Cd2Be2S3Te in #156, (11-20) surface plane, 5.9 Å thick by PBEsol (remark: doubtful: it includes the strain energy of another functional's geometry) -> surface formation energy 0.27 J m⁻²